Within r2SCAN+rVV10, the (110) surface plane of Cd4 S3 Se1 [Pmn2$_1$] is found to have a surface energy σ of 0.52 J/m².
The (201) surface plane of Ag1 Te5 [Cmcm] was studied in r2SCAN+rVV10, where its surface energy σ equals 0.38 J/m².
The (103) surface plane of Nd2 O4 Pt1 [I4/mmm] was studied in r²SCAN, where its surface energy σ equals 1.01 J/m².
The (110) surface plane of Ga1 Ni2 Pt1 [P4/mmm] was studied in r²SCAN, where its surface energy σ equals 1.84 J/m².
The (111) surface plane of spiroffite (Mn$_2$Te$_3$O$_8$) was studied in r²SCAN, where its surface energy σ equals 0.39 J/m².
The (103) surface of NiZnAl4 [I41/amd] (no spin) was studied in r²SCAN, where its surface energy σ equals 1.41 J/m².
The (100) surface plane of Ba4 Nb14 O23 [Cmmm] was studied in r²SCAN, where its surface energy σ equals 0.94 J/m².
Within GGA-PBEsol, the (210) surface plane of rhodium monoarsenide [Pnma] is found to have a surface energy σ of 1.06 J/m².
The (321) surface of Th2Tl [I4/mcm] was studied in GGA-PBEsol, where its surface energy σ equals 1.25 J/m².
The (01$\bar{1}$5) surface plane of As1 Bi2 Se1 [R$\bar{3}$m] was studied in r2SCAN+rVV10 (remark: perhaps lowered by a distortion), where its surface energy σ equals 0.34 J/m².
Within r²SCAN, the (01$\bar{1}$) surface plane of Ca7 K1 O16 [P1] is found to have a surface energy σ of 0.59 J/m².
The (30-1) surface of ScAl31Sb16P16 [C2] was studied in r²SCAN, where its surface energy σ equals 0.79 J/m².
Within r2SCAN+rVV10, the (10$\bar{2}$) surface plane of Ba1 Bi1 Sb1 [P2$_1$/m] is found to have a surface energy σ of 0.48 J/m².
The (101) surface plane of Ag16 B8 In7 S32 Sb1 [I$\bar{4}$] was studied in r²SCAN, where its surface energy σ equals 0.38 J/m².
Within r2SCAN+rVV10, the (100) surface plane of Ag8 Au1 Cd3 Ge4 Se4 Te12 [Cm] is found to have a surface energy σ of 0.43 J/m².
Within r²SCAN, the (10-12) surface of LiPdSb [P63/mmc] is found to have a surface energy σ of 0.51 J/m².